Simulation summary

* junction between β-Ga₀.₇₅Al₁.₂₅O₃ and β-Al₁.₅In₀.₂₅Ga₀.₂₅O₃, (−201) orientation, at the in-plane lattice constant of β-Al₁.₅In₀.₂₅Ga₀.₂₅O₃: a dielectric-dependent hybrid+SOC conduction band step from the first layer to the second layer -0.051 eV, theoretical energy gap of the first layer 6.565 eV, theoretical energy gap of the second layer 6.357 eV
* As_Si substitutional defect at the Si(110)-SiO₂ interface, abrupt-interface model, 0.8×10¹⁴ per cm²: r²SCAN (remark: a nearly equal site gives another shift; an idealized interface; this method failed its lab check) E(impurity at interface) − E(impurity in bulk Si) 0.03 eV
* ZnSe(001) covered by Ti: r2SCAN with HSE06 band edges (remark: this method failed a lab check: a barrier's change between two contacts on one III–V crystal; this method failed a lab check: a barrier's change between two nitrides or other such compounds on Si or Ge) Schottky barrier height for electrons 1.05 eV, Schottky barrier height for holes 1.24 eV
* GaN–a-B₀.₅Si₀.₅O₀.₃₉N₀.₉₁ interface: r2SCAN with hybrid band edges (remark: a learned potential made the glass) ΔE_v (barrier for holes) -0.214 eV
* TaAl3 on GaAs(001): r2SCAN with HSE06 band edges (remark: this method failed its lab check) Schottky barrier height for electrons 0.30 eV, Schottky barrier height for holes 0.92 eV
* TiW(110) [Fd-3m] [bcc (110)]/ScAuSn(110) [F-43m]: r2SCAN+rVV10 (remark: this method failed a lab check: work of separation) separation work 3.75 J/m2
* InP(001) covered by Hf₃Rh₅: r2SCAN with HSE06 band edges (remark: this method failed its lab check) Schottky barrier height for electrons 0.34 eV, Schottky barrier height for holes 1.00 eV
* largely disordered Ir3Pb on amorphous Al2O3: r²SCAN (remark: a learned potential made the glass) work function of the metal surface exposed by separating the interface 4.282 eV, W_sep (unrelaxed) 0.874 J/m2
* Ta₂C(0001) [P-3m1]/ThNiSn(110) [F-43m]: r2SCAN+rVV10 d_min (film–substrate) 2.56 Å, potential step due to the interface dipole 1.63 eV
* junction between Al₀.₆₈₇₅In₀.₃₁₂₅Sb and MgTe₀.₆₈₇₅Se₀.₃₁₂₅, (110) orientation, at the in-plane lattice constant of Zn₀.₅₆₂₅Cd₀.₄₃₇₅Te: HSE06+SOC (remark: this method failed a lab check: barrier for electrons) conduction band step from the first layer to the second layer -0.042 eV
* interface between Ta(110) and Mo₂N(001): r2SCAN+rVV10 vertical distance across the interface 1.37 Å
* 4H-SiC–a-Zr₀.₈Mg₀.₂O₁.₈ interface: r2SCAN with hybrid band edges (remark: a learned potential made the glass) ΔE_v (barrier for holes) 2.194 eV
* Mg in place of Ga at the interface of Pt(001) on GaN(0001), 1.42×10¹⁴ per cm²: r²SCAN (remark: the cell has a built-in field; a lone dopant may differ; an idealized interface; this method failed its lab check on Si and Ge) Φ_Bn 1.81 eV, Φ_Bp 0.54 eV
* type-B NiSi₂ contact on Si(111), NiSi₂(111)∥Si(111), with P dopant atoms on interfacial Si sites, 1.95×10¹⁴ per cm²: r²SCAN (remark: a lone dopant may differ; an idealized interface; this method failed its lab check) E(impurity at interface) − E(impurity in bulk Si) -0.50 eV, impurity segregation energy (interface minus bulk NiSi₂) -0.85 eV, relative solute energy in bulk NiSi₂ (solute in bulk Si taken as zero) 0.36 eV, electron Schottky barrier height shift, doped minus undoped -0.58 eV
* junction between Ga₀.₆₂₅In₀.₃₇₅P and Al₀.₃₇₅In₀.₆₂₅P, (001) orientation, at the in-plane lattice constant of In₀.₄₃₇₅Al₀.₅₆₂₅P: HSE06+SOC conduction band step from the first layer to the second layer 0.053 eV, valence band step from the second layer to the first layer 0.168 eV, theoretical energy gap of the first layer 1.959 eV, theoretical energy gap of the second layer 2.180 eV
* Cu(110) [Fm-3m]/Nb₂O₅(100) [C2/c]: r2SCAN+rVV10 (remark: this method failed a lab check: work of separation) separation work 1.04 J/m2
* Ge₂Sb₂Te₅(0001) [P-3m1]/Zr₃GeO₈(001) [I-42m]: r2SCAN+rVV10 separation work 0.34 J/m2, d_min (film–substrate) 3.25 Å, potential step due to the interface dipole -0.19 eV
* interface between Hf(0001) and CaMoO₄(112): r2SCAN+rVV10 (remark: the interface didn't stay intact; this method failed its lab check) ideal work of separation (W_sep) 2.60 J/m2, interfacial work of adhesion (bounded above by 2γ of the metal) 2.60 J/m2, Young's contact angle 78 deg
* I41/amd Zr9S2(001) on Fm-3m MgS(100): r2SCAN+rVV10 with HSE06 band edges (remark: this method failed a lab check: a barrier's change between two metals on one substrate) Schottky barrier height for electrons 0.87 eV, Schottky barrier height for holes 2.97 eV
* Pd₃Sn(100) [Pm-3m]/ScPO₄(110) [I4₁/amd] contact: r2SCAN+rVV10 with HSE06 band edges (remark: this method failed a lab check: a barrier's change between two metals on one substrate) Schottky barrier height for electrons 2.22 eV, Schottky barrier height for holes 4.49 eV
* P-3m1 Ho2O2Se(01-11) on Fm-3m AgBr(111): r2SCAN+rVV10 separation work 0.68 J/m2, d_min (film–substrate) 2.25 Å, potential step due to the interface dipole -0.08 eV
* Hf(0001)/single-layer MoSe₂ junction: r2SCAN+rVV10 with HSE06 band edges (remark: this method failed a lab check: a barrier's change between two contacts, against spectra) Schottky barrier height for electrons 0.753 eV, Schottky barrier height for holes 1.052 eV
* Au2Ga on ZnO(10-10): r2SCAN with HSE06 band edges (remark: this method failed its lab check) Schottky barrier height for electrons -0.06 eV, Schottky barrier height for holes 2.56 eV
* P-4m2 InGaSb2(112) [zincblende (110)] on P-4m2 CdZnTe2(112) [zincblende (110)], fit 2: r2SCAN+rVV10 with HSE06 band edges (remark: not checked against measurements) valence band step from the substrate to the film 0.78 eV, conduction band step from the substrate to the film -0.64 eV
* Mo(110) on MgF2(100) (rutile structure): r2SCAN+rVV10 (remark: this method failed a lab check: a work of adhesion's change between two substrates) ideal work of separation (W_sep) 0.66 J/m2, interfacial work of adhesion (bounded above by 2γ of the metal) 0.66 J/m2, Young's contact angle 144 deg
* Ho(10-11) [P6₃/mmc]/BAs(110) [F-43m] contact: r2SCAN+rVV10 with HSE06 band edges (remark: this method failed a lab check: a barrier's change between two metals on one substrate; 4f levels left out) Schottky barrier height for electrons 1.31 eV, Schottky barrier height for holes 0.44 eV
* GaN–a-Lu₀.₈Si₀.₂O₀.₉₇N₀.₄₂ interface: r2SCAN with hybrid band edges (remark: a learned potential made the glass; this method failed a lab check: barrier for electrons) ΔE_c (barrier for electrons) 1.354 eV
* WSi2N4 on GeSe: r2SCAN+rVV10 binding energy between the layers 19.06 meV/Å^2, d_interlayer 3.321 Å, interface dipole barrier -0.205 eV
* I-42d AgGaSe2(101) on I-42d CdSiAs2(101), fit 2: HSE06 (remark: this method missed its lab check) valence band step from the substrate to the film -0.86 eV, conduction band step from the substrate to the film -0.93 eV
* InNbO₄(010) [P2/c]/Ba₂HfS₄(001) [I4/mmm]: r2SCAN+rVV10 separation work 1.29 J/m2, d_min (film–substrate) 2.55 Å, potential step due to the interface dipole 1.56 eV
* HfN(100) [Fm-3m]/TaON(11-1) [P2₁/c]: r2SCAN+rVV10 (remark: this method failed a lab check: work of separation) separation work 2.09 J/m2
* junction between Al₀.₈₁₂₅In₀.₁₈₇₅P and GaSb₀.₃₇₅As₀.₆₂₅, (001) orientation, at the in-plane lattice constant of GaAs: HSE06+SOC conduction band step from the first layer to the second layer 0.256 eV, valence band step from the second layer to the first layer -1.436 eV, theoretical energy gap of the first layer 2.039 eV, theoretical energy gap of the second layer 0.859 eV